DFT results

wurtzite GaN with Be on 4.17% of the cation sites and O on 4.17% of the anion sites, stress-free, one quasi-random Ga46Be2N46O2 cell / r²SCAN+rVV10 (remark: not checked against measurements) / unit-cell parameter a 3.166 angstrom / lattice constant c 5.147 angstrom
bare Ge(100), with buckled dimers (p(2×2)), In atom (in C2H6In; bonded to 2 C, and to Ge of the surface) of reacted InMe3 (split into C2H6In (on Ge) and CH3 (on Ge)), coverage 0.78 per nm² / r²SCAN on r²SCAN+rVV10 geometries (remark: other products may be lower) / initial-state Bader charge of In (no core hole) 0.97 e / final-state Bader charge of In, including the core-hole charge 1.12 e / adsorbate Bader electron gain in the core-hole state (overstates charge transfer) 0.57
Ru (ruthenium) (P6$_{3}$/mmc, No. 194), Mn solute atom at an Ru lattice site, coherent TB on (10$\bar{1}$2), / RPBE on r²SCAN geometries (remark: not checked against measurements; this method finds another magnetic state) / E$_{seg}$ at the tighter in-plane site of the fault, negative for binding -0.391 eV
O vacancy with added F near the interface of amorphous Al2O3 on β-Ga2O3(-201), 1.1 Å into the β-Ga2O3 from interface 1 / r²SCAN (remark: one site in one model; not checked against measurements) / energy required to remove the F atom to a free neutral atom at fixed defect charge +1 6.33 eV / binding energy (positive if bound) relative to a free F atom (Fermi level at the VBM of β-Ga2O3) 4.59 eV / binding energy (positive if bound) relative to a free F atom (Fermi level at mid-gap of β-Ga2O3) 5.96 eV / binding energy (positive if bound) relative to a free F atom (Fermi level at the CBM of β-Ga2O3) 4.45 eV